formula  symmetry  theory  result
cubic K2S  Fm-3m  r2SCAN+rVV10  valence-band separation Ev1 − Ev2 0.00 eV
Rb2Cr4O13  P21/c  HSE06  calculated energy band gap 3.29 eV
tetragonal CaNi4GeP2  P4/mmm  r²SCAN  elastic constant C11 246 GPa; elastic constant C12 74.9 GPa; elastic constant C13 97.5 GPa; elastic constant C33 219 GPa; elastic constant C44 79.3 GPa; elastic constant C66 25.1 GPa
HfCoAl3  Pnma  r²SCAN  g(EF) 0.55 per eV per atom